Crystal; Space group; Functional; Result
CaPt2TiZn; I-4m2; r2SCAN meta-GGA; "N_3d(E_F) of Ca in states/(eV·Ca atom) 0.42; N_3d(E_F) of Ti in states/(eV·Ti atom) 1.61; N_5d(E_F) of Pt in states/(eV·Pt atom) 0.20; N_3d(E_F) of Zn in states/(eV·Zn atom) 0.008"
AuPd; Pmma; r2SCAN meta-GGA; "spectral width of the indefinite-permittivity range 0.00 eV; average interband ε₂ between 800 and 2500 nm 33"
Au5GaSn; P4/mmm; r2SCAN meta-GGA; electronic density of states at the Fermi level N(E_F) 0.35 per eV per atom
Cr2O2ClF; Pmm2; r²SCAN+U+rVV10; computed bandgap energy 2.20 eV